Simulation summary

When substitutional Cr on the Si site at the 30° Shockley partial dislocation in cubic elemental silicon (space group Fd3̄m) (Burgers vector 1/6⟨112⟩, line along ⟨110⟩, glide plane (111), core structure: glide set, with its core atoms paired along the line, one defect per 15.4 Å of line) is calculated with r2SCAN (remark: not checked against measurements), the transition level above the bulk valence band (0/-1, at the core) is 0.34 eV and the transition level above the bulk valence band (0/-1, in the bulk) is 0.77 eV.

We ran RPBE on Cd substituting for Ti at the (11-21)[1-100] symmetric tilt grain boundary in hcp Ti (one Cd atom per 0.25 nm² of boundary, pulled along its normal at 0 K with the lateral lattice held, 36-site bicrystal 5.1 Å across at its narrowest with boundaries 13 Å apart) (remark: not checked against measurements; a lower structure of the boundary may exist; the cell's two boundaries interact; the boundary hardly binds this guest, so it's unlikely to reach this coverage) and found that its change in the ideal tensile strength from the clean boundary's is -30.4 %.

We ran G0W0@ωB97X-D3(BJ)//ωB97X-D3(BJ) on gaseous SeH(NEt2) (name: (diethylamido)hydridoselenium) and found that its binding energy of occupied level 1 (counted from the highest, with levels of like energy grouped) is 8.9 eV, its binding energy of occupied level 2 (counted from the highest, with levels of like energy grouped) is 9.1 eV, its binding energy of occupied level 3 (counted from the highest, with levels of like energy grouped) is 11.5 eV, its binding energy of occupied level 4 (counted from the highest, with levels of like energy grouped) is 12.4 eV, its binding energy of occupied level 5 (counted from the highest, with levels of like energy grouped) is 12.5 eV and its binding energy of occupied level 6 (counted from the highest, with levels of like energy grouped) is 13.2 eV.

We ran optB86b-vdW on r2SCAN geometries on niobium incorporated on the rhodium sublattice (Nb(Rh)) in cubic rhodium aluminide (space group Pm3̄m) (remark: not checked against measurements) and found that its solution energy (against bulk Nb and bulk Rh) is 2.82 eV.

We ran r2SCAN on an O atom (bonded to 2 In and 1 Ga; 3.23 Å from the defect) at interstitial H (charge -1; as H on metal; nearest metals In at 1.9 Å, In at 2.2 Å, Ga at 2.8 Å, Zn at 2.9 Å and In at 2.9 Å) in amorphous In-Ga-Zn-O (In:Ga:Zn = 3:1:1) (remark: such values missed their lab check; a learned potential made the glass; usually not the lowest form at this charge) and found that its quadrupole coupling C_Q of ¹⁷O is -5.22 MHz and its field-gradient asymmetry η is 0.28.

We ran G0W0@ωB97X-D3(BJ)//ωB97X-D3(BJ) on gaseous Ga(NMe3) (name: (trimethylamine)gallium) (remark: not checked against measurements) and found that its binding energy of occupied level 13 (counted from the highest, with levels of like energy grouped) is 23.7 eV, its binding energy of occupied level 14 (counted from the highest, with levels of like energy grouped) is 24.7 eV, its binding energy of occupied level 15 (counted from the highest, with levels of like energy grouped) is 24.8 eV and its binding energy of occupied level 16 (counted from the highest, with levels of like energy grouped) is 29.4 eV.

When Sb at the Σ13 (320)[001] symmetric tilt grain boundary in fcc Cu (one solute atom per 0.69 nm²) is calculated with r2SCAN (remark: not checked against measurements), the free-surface segregation energy from a substitutional site in bulk Cu (negative if bound) (solute left where the cleavage finds it) is -2.06 eV.

When an O atom (bonded to 3 In; 3.86 Å from the defect) at interstitial H (charge -1; as a hydroxyl; nearest metals In at 2.5 Å, In at 2.7 Å, In at 2.8 Å, In at 2.9 Å and In at 2.9 Å) in In₂O₃ in the amorphous phase is calculated with r2SCAN (remark: not checked against measurements; a learned potential made the glass; it may ionize in a larger cell; metals trap two of the electrons, and in HSE06 such forms are almost never as stable as charge +1; includes a lasting rearrangement of the glass; without the cell's charged background, about 0.2 eV higher per unit of positive charge; with the core hole its sign may differ), the initial-state O 1s binding-energy shift (relative to its element's mean in the defect-free film) is -0.40 eV and the initial-state O 1s binding-energy shift (relative to the same atom without the defect) is 0.04 eV.

When the reaction of the HF₂⁻ anion with GeH₂F–SiH₃ (model compound for SiGe) that cleaves the Ge–Si linkage in water (3 further explicit waters, etchant at 1 mol/L, a second alternative to the lowest path found, associative path) is calculated with r2SCAN-D4/SMD//B3LYP-D4 (remark: this method missed its lab check; rough, as a constrained structure stands in for a saddle; ωB97M-V's barriers for Ge and SiGe are far above those from measured etch rates), the Gibbs energy barrier at 25 °C (largest rise from the reactants or any minimum reached first) is 143.6 kJ/mol.

When the product complex of the gas-phase abstraction Al(CH3CH(CH3)O)(CH3)2 + CF3 → Al(CH3CH(CH2)O)(CH3)2 + CHF3 (doublet) is calculated with ωB97M-V//ωB97X-D3(BJ) (remark: not checked against measurements), the enthalpy at 298 K relative to the separated reactants is -41.8 kJ/mol.

When Y-substituted m-phase ZrO₂ (P21/c) with an Y cation fraction of 12.5% and a compensating O-vacancy fraction of 3.12% (clamped to the polar phase's (111) plane at +2% biaxial strain, in its own lowest orientation, one quasi-random Zr28Y4O62 cell) is calculated with HSE06 on r2SCAN+rVV10 geometries (remark: not checked against measurements; the polar phase is strongly distorted; a more distorted form of the stress-free polar phase is lower), the highest filled level relative to the polar Pca21 film's (aligned at the anions) is -0.18 eV and the lowest empty level relative to the polar Pca21 film's (aligned at the anions) is -0.11 eV.

When a surface Ti atom (bonded to 5 O, and to O of the adsorbate; 1.3 Å below the adsorbate-free surface's top heavy atom) beside the adsorbed product of the step O-TiI3* + H2O → O-TiI2(OH)* + HI (earlier: TiI4 binds at O-H and loses I as HI) on TiO₂(001) (anatase, hydroxylated, terminal OH at 4.7 nm⁻²) (coverage 0.78 per nm²) is calculated with r2SCAN on r2SCAN+rVV10 geometries (remark: the real surface's full reconstruction is left out; the product may have lower forms; less sure, as electrons probably drifted into a level that the hole pulls down), the Bader charge of Ti (with the core hole, counting its charge) is 2.07 e.

We ran PBEsol on HSE06 geometries on the zirconium-silicon pair (Zr(Hf)–Si(Hf)) in monoclinic hafnium(IV) oxide (charge +1, spin 1/2, about C1 symmetry, nucleus: Hf with 7 O at 2.02 to 2.39 Å, 2.07 Å from the atom with the most spin) and found that its net spin on the atom (in its Voronoi cell) is -0.009 electrons.

When manganese incorporated on the zirconium sublattice (Mn(Zr)) in monoclinic zirconium(IV) oxide (charge +2, spin 1/2, about C1 symmetry, nucleus: Zr with 7 O at 2.03 to 2.33 Å, 3.94 Å from the atom with the most spin) is calculated with r2SCAN on HSE06 geometries (remark: not checked against measurements; the ground state is unsure; may be spin-contaminated), the quadrupole coupling eQVzz/h of ⁹¹Zr is -46.5 MHz.

We ran HSE06 on r2SCAN geometries on an O atom (bonded to 2 Ga and 2 Zn at 1.89 to 2.20 Å) in amorphous In-Ga-Zn-O (In:Ga:Zn = 1:4:1) (defect-free, quenched sample 8) (remark: such values missed their lab check; a learned potential made the glass) and found that its quadrupole coupling C_Q of ¹⁷O is -1.65 MHz.

When one He atom captured by the O monovacancy in tetragonal ruthenia (space group P4₂/mnm) (He next to 3 Ru and 1 O) is calculated with r2SCAN (remark: run without spin, though r2SCAN would give the crystal moments), the Bader charge of He is -0.04 e and the Bader volume of He is 5.7 Å³.

We ran r2SCAN on a Zn atom (bonded to 4 O; 2.47 Å from the defect) at two interstitial H from a split H2 (charge 0; as one H on metal and a hydroxyl; the metals nearest to either H are Zn at 1.7 Å, In at 2.1 Å, Zn at 2.5 Å, Zn at 2.5 Å and In at 2.7 Å) in amorphous InGaZnO4 (cooled at 270 K/ps) (remark: not checked against measurements; a learned potential made the glass; with the core hole its sign may differ) and found that its initial-state Zn 1s binding-energy shift (relative to its element's mean in the defect-free film) is 0.07 eV and its initial-state Zn 1s binding-energy shift (relative to the same atom without the defect) is 0.52 eV.

When a short-circuited metal-ferroelectric-metal capacitor of P4mm BaTiO₃(001) with VO₂-terminated SrVO₃(001) as the metal (17 cation planes thick, ending in BaO, cubic perovskite SrVO3 strained to fit the film, abrupt single-domain model) is calculated with self-consistent HSE06 on r2SCAN+rVV10 geometries (remark: not checked against measurements; carriers spilled into the film in r2SCAN+rVV10, so barriers and fields reflect a pinned band edge, not the interface; a hybrid is unreliable in the metal), the out-of-plane electric field in the film (negative if it opposes the polarization) is -2.1 MV/cm.

When the nitrogen-nitrogen pair (N(O)–N(O)) in zircon-type hafnium(IV) silicate (charge +1, spin 1/2, about C1 symmetry, nucleus: O with 1 Si at 1.62 Å and 2 Hf at 2.07 to 2.40 Å, 2.62 Å from the atom with the most spin) is calculated with PBEsol on HSE06 geometries (remark: a lower, rearranged state exists), the isotropic ¹⁷O hyperfine coupling a is 0.39 MHz, the axial ¹⁷O hyperfine coupling b (A∥ = a + 2b) is -6.22 MHz, the quadrupole coupling eQVzz/h of ¹⁷O is -2.80 MHz and the net spin on the atom (in its Voronoi cell) is 0.039 electrons.

When gaseous BH(NH2)2 (name: diaminoborane) is calculated with G0W0@ωB97X-D3(BJ)//ωB97X-D3(BJ) (remark: not checked against measurements), the binding energy of occupied level 8 (counted from the highest, with levels of like energy grouped) is 26.7 eV and the binding energy of occupied level 9 (counted from the highest, with levels of like energy grouped) is 27.4 eV.

We ran r2SCAN+rVV10 on a t-ZrO₂ (101) slab in vacuum (P42/nmc, 6 cation layers) (indexed on a 3.6 × 3.6 × 5.2 Å cell, with 2 H2O taken up on each face, doped with 1 Ti for Zr per 45 Å² cell, dopants in the second cation layer) (remark: not checked against measurements) and found that its mean effective coordination number of Ti is 4.1, its mean bond length of Ti is 1.884 Å, its mean Bader charge of Ti is 2.31 e and its mean change in the bond vectors far from the dopants is 0.02 Å.

We ran LDA on r2SCAN+rVV10 geometries on a t-ZrO₂ (101) slab in vacuum (P42/nmc, 6 cation layers) (indexed on a 3.6 × 3.6 × 5.2 Å cell, bare, doped with 1 Be for Zr and 1 O vacancy per 45 Å² cell, dopants in the outermost cation layer) (remark: the same calculation in r2SCAN+rVV10 missed its lab check; the doped film is only metastable with the dopants in the middle) and found that its segregation energy from the film's middle (negative if favorable) is -1.581 eV per Be.

We ran r2SCAN+rVV10 on single Ta atom on suspended 1H-MoS₂ monolayer with a nearest opposite-face pair of S vacancies at 6% biaxial tension (where it lands) (remark: this method missed its lab check) and found that its distance from the sheet's mid-plane is 1.41 Å.

When the recoil ejection of Si(OH)2 from the surface of amorphous SiO2 with 2.1 OSiMe3 and 2.1 OH per nm² (kick along the outward normal to the group Si(OH)2 as a whole, which has 2 Si-O bonds to the surface and whose Si lies 4.83 Å below the highest atom, 1.45 nm² cell at 0 K, one trajectory after a recoil of 17.43 eV, the departing fragment being the kicked atoms with any ligands that hung on them, less any that have broken away) is calculated with r2SCAN molecular dynamics (remark: may be off, as the trajectory didn't conserve energy well; a learned potential made the glass), the rise of the departing fragment (at 340.7 fs) is 6.50 Å, the rise of the departing fragment (at 395.72 fs) is 7.01 Å, the rise of the departing fragment (at 454.26 fs) is 7.50 Å and the rise of the departing fragment (at 501.87 fs) is 8.01 Å.

When an Al dangling bond (backed by three N) with added O near the interface of Si3N4 on the polar faces of Al0.25Ga0.75N (0.7 Å into the Al0.25Ga0.75N from interface 1, the metal face, (0001), of Al0.25Ga0.75N against Si3N4) is calculated with HSE06 (remark: one site in one model; the site was built around H, so may be tight; a lower structure may be missing; the passivant also bonds to other atoms; the defect moves or rebonds away from this site; not checked against measurements), the binding energy (positive if bound) relative to a free O atom (charge -1 before and after) is 10.80 eV, the binding energy (positive if bound) relative to a free O atom (Fermi level at the VBM of Al0.25Ga0.75N) is 3.59 eV, the binding energy (positive if bound) relative to a free O atom (Fermi level at mid-gap of Al0.25Ga0.75N) is 7.32 eV and the binding energy (positive if bound) relative to a free O atom (Fermi level at the CBM of Al0.25Ga0.75N) is 10.51 eV.

When yttrium diffusion via vacancies in tetragonal niobium nitride Nb₄N₃ (space group I4/mmm) (on Nb's site, paired with a vacancy of Nb) is calculated with r2SCAN (remark: not checked against measurements), the solute-vacancy binding energy (positive if they attract) is 0.08 eV.

When polar orthorhombic (Pca21) HfO₂ with La on 6.25% of the cation sites and compensating vacancies on 1.56% of the O sites ((111) film at 0% biaxial strain, one quasi-random Hf30La2O63 cell, uniform polarization reversal with oxygen crossing the cation planes, through Pbcm) is calculated with HSE06 on r2SCAN+rVV10 geometries, the theoretical band gap (at the transition state) is 5.02 eV.

We ran PBE0-D3(BJ)/SMD//B3LYP-D4 on the aqueous cleavage of the Si-Si bond of SiH₂(NH₂)-SiH₃ (a cluster model of silicon-rich nitride) by HF (3 further explicit waters, etchant at 1 mol/L, associative path) (remark: this method missed its lab check; the change with temperature is unreliable; probably overstates the barrier, as another protonated group would leave first) and found that its log10 of the Eyring rate per bond in s⁻¹ (80 °C, 1 mol/L of etchant) is 0.0.

We ran r2SCAN+rVV10 on the Rh(111)/Pca2_1-Hf₀.₅Zr₀.₅O₂(111)/Rh(111) junction in short circuit (6 cation planes thick, ordered alloy, fcc Rh strained to fit the film, abrupt single-domain model, polarization counted from cubic fluorite, with 1/2 O removed for each outermost cation at its top interface, polarized toward the top interface, at the interface that the polarization points away from) (remark: not checked against measurements) and found that its distance from the film's outermost cations to the electrode's first plane is 2.86 Å, its buckling of the electrode's first plane is 0.13 Å, its Bader charge of the nearer half of the electrode is 0.87 e/nm², its mean Bader charge of the film's outermost O is -1.23 e and its greatest height of the film's O beyond its outermost cations is 0.97 Å.

When the gas-phase protolysis Nb(N(CH3)2)5 + HI → Nb(N(CH3)2)4I + HN(CH3)2 is calculated with r2SCAN-D4//ωB97X-D3(BJ) (remark: the same calculation in ωB97M-V missed its lab check on transition metals' reaction enthalpies), the reaction enthalpy at 298 K is -99.7 kJ/mol.

When C on N's site beside a vacancy of N in free-standing monolayer h-BN is calculated with r2SCAN+rVV10 (remark: such values missed their lab check), the transition level above valence band (+1/0) is 0.12 eV, the transition level relative to the vacuum level (+1/0) is -5.92 eV, the transition level above valence band (0/-1) is 4.20 eV and the transition level relative to the vacuum level (0/-1) is -1.84 eV.

We ran r2SCAN+rVV10//rev-vdW-DF2 on splitting of RhCl(PF₃)₂* into RhCl(PF₃)* and PF₃* on the (111) face of rhodium with preadsorbed oxygen at 5.1 × 10¹⁴ cm⁻² (1.57 nm² cell) (remark: the same calculation in rev-vdW-DF2 missed its lab check on clean surfaces' barriers; the barrier may be too high, as the path starts above the reactants' lowest state; the slab's lower magnetic state isn't used) and found that its activation barrier from the adsorbed reactant is 0.51 eV, its energy of the transition state relative to the gas-phase reactant is -2.58 eV and its energy of the transition state less that on the clean surface, both relative to the gas is 1.09 eV.